First-principles data

Si(CH2Cl)(CH3)2-OSiH3 cluster (model of a silylated oxide or low-k film) undergoing Si-O bond scission by H3O⁺ acid hydrolysis in water, explicit solvation by 3 extra waters, 1 molar etchant, direct channel, not via an adduct | r2SCAN-D4/SMD//B3LYP-D4 (remark: this method missed its lab check; probably too high, as the hydronium must stay beside the bond) | Gibbs free energy of activation ΔG‡ at 25 °C for the greatest climb from the reactants or any previously reached minimum: 102.7 kJ mol⁻¹ | common logarithm of the transition-state theory (TST) rate per bond per second in 1 molar etchant at 25 °C: -5.2
In-doped ZnTe (F-43m, 5.6×10²⁰ cm⁻³, 3.12% of Zn sites substituted), ordered neutral dopants, r2SCAN+rVV10 lattice parameters of the pristine host, spin-orbit coupling neglected | r2SCAN meta-GGA (remark: not checked against measurements; its carriers are neither clearly free nor bound) | E_c(L) − E_CBM in the undoped host: 0.355 eV
beta-gallium oxide [C2/m], S_O-Mg_Ga associate, +3 charge state, on the oxygen site coordinated by 3 Ga at 1.84 to 1.94 Å and the gallium site coordinated by 6 O at 1.94 to 2.07 Å | r2SCAN meta-GGA (remark: such values missed their lab check, which had only other elements) | defect-induced change in the 2p binding energy of one gallium atom 2.8 Å from the center of the defect (initial-state model, relative to the perfect crystal): 1.26 eV | defect-induced change in the 2p binding energy of one gallium atom 2.9 Å from the center of the defect (initial-state model, relative to the perfect crystal): 1.66 eV | defect-induced change in the 2p binding energy of one gallium atom 3.1 Å from the center of the defect (initial-state model, relative to the perfect crystal): 1.40 eV | defect-induced change in the 2p binding energy of one gallium atom 3.3 Å from the center of the defect (initial-state model, relative to the perfect crystal): 1.42 eV | defect-induced change in the 2p binding energy of one gallium atom 4.1 Å from the center of the defect (initial-state model, relative to the perfect crystal): 1.30 eV | defect-induced change in the 2p binding energy of one gallium atom 4.6 Å from the center of the defect (initial-state model, relative to the perfect crystal): 1.33 eV
bilayer of H-MoSTe (S-Mo-Te from the bottom) on H-MoSTe (Te-Mo-S from the bottom) in AbA AbA stacking, atomic planes listed from the bottom, A/B/C for anions and a/b/c for cations | DFT-LDA (remark: not checked against measurements; rough, as the gap is nearly or fully closed) | relative energy with respect to AbA BcB stacking: 88.69 meV per unit cell | vdW gap d_vdW (atomic plane to atomic plane): 3.577 angstrom
hexagonal La2O3 [P-3m1], N on O's site next to N on O's site, charge +4, at a 4-fold site of O, Ci but nearly C2h symmetry | HSE06 at r2SCAN's lattice | N-N bond distance at the defect site: 1.103 angstrom
Bi segregated at the Σ9 (114)[1-10] symmetric tilt grain boundary in bcc Mo, 1 solute atom per 0.84 nm² | RPBE (remark: the same calculation in r2SCAN missed its lab check) | E_seg,min (from a bulk Mo substitutional site, negative if bound): -1.95 eV
surface-bound Ni(CH2CHCH2) on aluminum-terminated Ni2Al3(10-11) | rev-vdW-DF2 (remark: this method missed its lab check) | E_f [reference phases: Ni(s), CH4(g), H2(g)]: 1.48 eV
SiH2(NEt2)2 adsorbed on α-cristobalite SiO2(101) with 4.9 F per nm², coverage 0.61 per nm², intact | r2SCAN+rVV10 (remark: not checked against measurements) | electronic adsorption energy ΔE_ads, exothermic negative: -0.61 eV
hydrogen interstitial near the heterointerface of an amorphous Al2O3 film on amorphous SiO2, d = 4.7 Å from interface 1 into a-SiO2, bonding: 1 O (q = +1), 1 Si (q = -1) | r2SCAN meta-GGA (remark: one site in one model; includes a wider rearrangement of the stack; the H stays a proton, with its electrons on the stack's own atoms; not converged with the cell's size; the same calculation in HSE06 missed its lab check) | effective Hubbard correlation energy U of the defect at charge 0: -1.06 eV
atomic oxygen incorporated interstitially just below the Al-terminated (100) facet of NiAl, O areal density 1.5 nm⁻², energetically preferred site between 2.15 and 4.3 Å deep | rev-vdW-DF2 (remark: this method missed its lab check on pure metals) | E_rel with respect to O_ads: 3.04 eV
Si(CH3)F2–OSiH3 + H3O⁺(aq) (Si–O acid hydrolysis, low-k OSG cluster model), microsolvated by 3 extra waters, 1 mol/L etchant, associative route | ωB97M-V/SMD//B3LYP-D4 (remark: this method missed its lab check; probably too high, as the hydronium must stay beside the bond) | gas-phase electronic energy component of the Gibbs free energy of activation at 25 °C: 64.9 kJ mol⁻¹ | implicit solvation contribution to the free energy barrier at 25 °C: -33.2 kJ mol⁻¹ | ZPE correction to the activation free energy at 25 °C: 5.1 kJ mol⁻¹ | thermal correction to ΔH‡ at 25 °C (ZPE not included): -5.5 kJ mol⁻¹ | −TΔS‡ at 25 °C: 66.0 kJ mol⁻¹
TiO2:La,Sb (rutile, 1 La_Ti + 1 Sb_Ti in 16 f.u.), most stable of the configurations tested, unstressed P1 structure, axes as in ideal rutile with a ≤ b | GGA-PBEsol (remark: not checked against measurements; the rutile cell is partly reconstructed; the rutile cell can't hold a distortion that may lower it; the cell is polar, so this may be a frozen ferroelectric's response; undoped rutile TiO2 comes out much too soft; includes local shifts around the defects) | ionic polarisation (point-charge model, formal valences): 15.6 μC/cm²
dimolybdenum carbide [Pbcn], Ca_Mo defect, chemical-potential range limited by precipitation of the pure elements or by vacancies forming spontaneously, without other compounds as competing phases | RPBE on r2SCAN geometries (remark: not checked against measurements) | heat of solution of bulk calcium at the Mo-rich limit: 1.90 eV | heat of solution of bulk calcium at the C-rich limit: 1.63 eV
gaseous AlH3(NH3), name: amminetrihydridoaluminium | binary-encounter-Bethe (BEB) theory on G0W0 levels//ωB97X-D3(BJ) (remark: not checked against measurements) | total ionization cross section at an incident electron energy of 12 eV: 0.655 Å² | total ionization cross section at an incident electron energy of 15 eV: 1.97 Å² | total ionization cross section at an incident electron energy of 20 eV: 3.87 Å² | total ionization cross section at an incident electron energy of 30 eV: 6.28 Å² | total ionization cross section at an incident electron energy of 50 eV: 7.78 Å² | total ionization cross section at an incident electron energy of 70 eV: 7.83 Å²
tantalum nitride [P-62m], migration of the Ag interstitial | RPBE on r2SCAN geometries (remark: not checked against measurements) | migration energy in the (001) plane: 2.67 eV | migration barrier in all three dimensions: 2.75 eV | E_int − E_min, with E_int for the true interstitial and E_min for the lowest-energy form, on a host site: 0.57 eV | migration barrier for purely interstitial diffusion, without occupying a host lattice site: 2.10 eV
elementary step Ru(PF3)5* → Ru(PF3)4* + PF3* on Ru(0001) at an I precoverage of 2.5 nm⁻², lateral cell area: 1.59 nm² | harmonic transition-state theory on r2SCAN+rVV10//rev-vdW-DF2 (remark: the same calculation in rev-vdW-DF2 missed its lab check on clean surfaces' barriers; the layer has a lower arrangement that the search missed; the search may have missed a lower arrangement of the layer; the saddle is mainly another motion than the bond's breaking; further bonds break past the saddle) | log10 of the reactive sticking probability at 300 °C, assuming no blocking by the layer: -1.1
gas-phase dissociative ionization e⁻ + Fe(acac) → Fe + acac⁺ (rearranged) + 2 e⁻, acac: acetylacetonato | CCSD(T)//ωB97X-D3(BJ) (remark: not checked against measurements; a ground state's spin is unsure) | 0 K thermochemical limit for the reaction: 11.94 eV
monoclinic HfO2 [P21/c], N on O's site next to N on O's site, on the O site with 3 Hf neighbours at a mean 2.08 Å and the O site with 3 Hf neighbours at a mean 2.08 Å, net spin 1 μB at charge +3 and 2 μB at charge +2, in a metastable form at charge +3 | HISS (remark: it has rearranged away from the named sites; the spin is unsure; this method missed its lab check) | (2+/3+) CTL above the VBM: 2.36 eV | (2+/3+) CTL below the CBM: 4.21 eV
amorphous In-Ga oxide (In:Ga = 1:2), In atom (with a share of the trapped electrons; neighbours O at 2.14, 2.20, 2.28, 2.34, 2.53 and 2.62 Å; nearest metal In at 2.69 Å; 2.66 Å from the defect) at interstitial H (charge -1; as a hydroxyl; nearest metals Ga at 2.4 Å, Ga at 2.6 Å, In at 2.7 Å, Ga at 2.9 Å and In at 2.9 Å) | LAK ΔSCF on r2SCAN geometries (remark: not checked against measurements; a learned potential made the glass; metals trap two of the electrons, and in HSE06 such forms are almost never as stable as charge +1; includes a lasting rearrangement of the glass; without the cell's charged background, about 0.2 eV higher per unit of positive charge) | core-electron binding energy shift ΔCEBE of In 3d from the In mean in the defect-free film: -0.23 eV
ordered Hf0.5Zr0.5O2 [Pc], H_i-Y_Hf associate, polar orthorhombic phase, Hf and Zr in alternate (001) planes, charge +1, spin 1/2, about C1 symmetry, nucleus: O with 2 Zr at 2.11 to 2.16 Å, 1 O at 2.34 Å and 1 Y at 2.38 Å, with the most spin | PBEsol on HSE06 geometries | ¹⁷O hyperfine coupling (A_xx + A_yy + A_zz)/3: -26.7 MHz | ¹⁷O anisotropic hfi parameter (A∥ − a)/2: -68.2 MHz | ¹⁷O quadrupole coupling constant: -6.92 MHz | Voronoi spin population of the atom: 0.451 electrons
amorphous In-Ga oxide (In:Ga = 3:1), In atom (neighbours O at 2.05, 2.06, 2.11 and 2.23 Å; H at 2.10 Å; nearest metal In at 3.30 Å; 2.1 Å from the defect) at an O vacancy holding two H (charge +2; as one H on metal and a hydroxyl; the missing O was bonded to 4 In; nearest metals In at 2.2 Å, In at 2.2 Å, In at 2.2 Å, In at 2.7 Å and In at 3.8 Å) | HSE06 on r2SCAN geometries (remark: such values missed their lab check, which had only other elements; a learned potential made the glass) | C_Q (e²qQ/h) of ¹¹⁵In: 179 MHz | electric field gradient asymmetry parameter: 0.70
4H-silicon carbide [P6_3mc], v_C-Mg_Si associate, 4H polytype, charge -1, Cs symmetry, local vibrational mode: the highest of 3, mostly of atoms other than the defect's Mg, in a phonon gap | HSE06 at r2SCAN's lattice (remark: its lab check passed, but had no case like this) | vibrational frequency in the harmonic approximation: 704 1/cm
an extra Ga atom in amorphous Al3O3N, Fermi level at mid-gap | r2SCAN meta-GGA (remark: not checked against measurements; a learned potential made the glass) | equilibrium charge state: 1 e
outward diffusion of H at the Cu(100) surface, the most weakly bound atom of an adsorbed layer of 15.4 H atoms/nm² (9 per cell), with the others left on the surface, from its most stable site up to 2.15 Å deep to that on the surface | BEEF-vdW on rescaled rev-vdW-DF2 geometries (remark: not checked against measurements; a host atom moved far off its site; metastable, as a structure with another adatom moved lies lower; the saddle leads to a state with another adatom moved) | overall ΔE‡ (no ZPE correction): 0.41 eV
adsorbate-free Ta(110), Ru atom (in C8H10O2Ru; bonded to 6 C, and to 3 Ta of the surface) of the adsorbed product of the step Ru(dmbd)(CO)3 → Ru(dmbd)(CO)2* + CO* (dmbd = 2,3-dimethylbutadiene), surface concentration Γ = 0.81 nm⁻² | r2SCAN+rVV10 (remark: the product may have lower forms) | minimum Ru–C bond length: 2.06 angstrom | maximum bond distance r_max(Ru–C): 2.23 angstrom | closest Ru–Ta contact distance to the surface: 2.74 angstrom | longest Ru–Ta bond length to the surface: 3.34 angstrom | vertical distance above the highest heavy atom of the adsorbate-free surface: 2.1 angstrom
clausthalite (lead selenide), K_i defect | HSE06 + a hydrogenic model with r2SCAN's band mass (remark: a lower state may be missing; the guest may have taken a host atom's site; spin-orbit coupling matters here, and is left out; this method missed its lab check) | (0/1+) CTL above the VBM: 0.72 eV | (0/1+) CTL below the CBM: 0.00 eV
adsorbed cyclo-CCHCH2CH2CHCHCH2CH on the (111) surface of platinum | r2SCAN+rVV10//rev-vdW-DF2 (remark: the same calculation in rev-vdW-DF2 missed its lab check) | E_form using CH4 gas and H2 gas as references: 7.15 eV
B1-MgO/B1-ZnO (111) superlattice, sublayers of 2 and 2 cation planes, respectively, stress-free R-3m structure | GGA-PBEsol (remark: not checked against measurements) | softest optical mode frequency at Γ (32 atoms per cell, LO-TO splitting not included): 110 1/cm | maximum zone-center optical frequency ω_max for the 32-atom cell excluding LO-TO splitting: 614 1/cm
elementary step Ti(CH3C(CH3)O)* ⟶ Ti* + CH3C(CH3)O* on Si/Ti-terminated Ti5Si3(0001) | harmonic transition-state theory on optB88-vdW//rev-vdW-DF2 (remark: the same calculation in rev-vdW-DF2 missed its lab check on barriers) | lg(k_fwd/s⁻¹) at 200 °C: 6.3 | lg(k_fwd/s⁻¹) at 300 °C: 7.4 | lg(k_fwd/s⁻¹) at 400 °C: 8.1
clean m-ZrO2(-111), surface O atom (bonded to 2 Zr, and to C of the adsorbate; level with the adsorbate-free surface's top heavy atom) beside intact adsorbed dicobalt hexacarbonyl tert-butylacetylene, surface concentration Γ = 0.75 nm⁻² | r2SCAN on r2SCAN+rVV10 geometries (remark: at best metastable, as a reacted form is lower; less sure, as electrons probably drifted into a level that the hole pulls down) | final-state partial charge on O from Bader analysis, including the charge of the core hole: -0.79 e
transition state of the gas-phase ligand exchange Hf(N(CH3)2)4 + SiCl4 → Hf(N(CH3)2)3Cl + SiCl3N(CH3)2, singlet pathway | ωB97X-D3(BJ) | r_Si–N (forming bond): 1.85 angstrom | Mayer bond order between the bond-forming Si and N atoms: 0.91
Ga-on-Al substitution close to the Al2O3/Al0.25Ga0.75N(0001) heterointerface, interface 1, Al0.25Ga0.75N (0001) (Ga face)/amorphous Al2O3, d = 4.8 Å into the Al2O3, site bonded to 4 O atoms | r2SCAN meta-GGA (remark: one site in one model; the same calculation in HSE06 missed its lab check) | effective Hubbard correlation energy U of the defect at charge -1: -0.61 eV